Calculated properties

GFN1-xTB (tight binding) predicts that NiSi2 (Fm-3m) (+3.6% uniaxial strain along [001], other dimensions held) has a frequency of the lowest Γ-point optical mode (negative values denote imaginary frequencies) of 126.5 cm⁻¹. PBE gives Co2NiSi6 (I4/mmm) (-2.4% biaxial strain in the (001) plane) a frequency of the lowest Γ-point optical mode (negative values denote imaginary frequencies) of 160.0 cm⁻¹. PBE gives YScGaN3 (P3m1) a frequency of the lowest Γ-point optical mode (negative values denote imaginary frequencies) of 82.04 cm⁻¹ and a mean high-frequency relative permittivity of 9.719. MACE-MPA-0 (machine-learned potential) predicts that Co3IrSi4 (R3) has a frequency of the lowest Γ-point optical mode (negative values denote imaginary frequencies) of 122.8 cm⁻¹. PET-OMat-S+D3(BJ) (machine-learned potential) gives Cs2ClBr (R-3m) a frequency of the lowest Γ-point optical mode (negative values denote imaginary frequencies) of 46.26 cm⁻¹. r2SCAN+rVV10 gives MoSnS4 (P2/m) a frequency of the lowest Γ-point optical mode (negative values denote imaginary frequencies) of -75.96 cm⁻¹. GFN1-xTB (tight binding) gives In5PAs4 (I-4) (+2% biaxial strain in the (001) plane, other dimensions held) a frequency of the lowest Γ-point optical mode (negative values denote imaginary frequencies) of 46.55 cm⁻¹. r2SCAN+SOC predicts that half-Heusler yttrium platinum antimonide (+1% equibiaxial strain in (001)) has a frequency of the lowest Γ-point optical mode (negative values denote imaginary frequencies) of 121.4 cm⁻¹.